Calculated properties

compound	space group	method	result
CuAuF4	I4/mcm	r2SCAN	principal EFG component V_zz at the Cu site -10.3 ×10²¹ V/m²; EFG asymmetry (Cu) 0.00; absolute value of the nuclear quadrupole coupling constant of copper 55.0 MHz; frequency of the uppermost Cu NQR line 27.5 MHz; principal EFG component V_zz at the F site 16.5 ×10²¹ V/m²; EFG asymmetry (F) 0.43
Lu2Ni12P7	P-6	r2SCAN	width of the hyperbolic region 0.00 eV; avg. Im ε_inter for λ from 800 to 2500 nm 41